HfTiO4 (space group C2/m), -1.6% biaxial strain in the (001) plane by PBEsol -> mean electron mass 0.81 electron masses
3R-GaSe, (0001) plane strained biaxially by +2%, remaining dimensions unchanged by r2SCAN -> mean electron mass 0.13 electron masses [experiment: unstrained GaSe (phase not stated): electron mass = 1.6 m_e (along c, indirect-gap conduction band minimum)]
monoclinic InGaO3 (space group Cm) by PBE+D4 -> mean electron mass 0.27 electron masses
trigonal KAlSiO4 (space group P31c) by GLLB-SC -> mean electron mass 0.54 electron masses
AlSb, biaxial ε∥ = +2%, (001) plane by r2SCAN (remark: doubtful: the result may have an error that comes from the set-up or the analysis) -> mean electron mass 0.31 electron masses [experiment: unstrained AlSb (zincblende, F-43m): electron mass = 0.39 m_e (X minimum)]
trigonal Hf4S7Se (space group P3m1) by PBE+D3(BJ) -> mean electron mass 0.51 electron masses
tetragonal SrCaGaTaO6 (space group I-4) by r2SCAN (remark: doubtful) -> mean electron mass 1.87 electron masses
elpasolite Cs2LiYCl6 by LDA -> mean electron mass 1.34 electron masses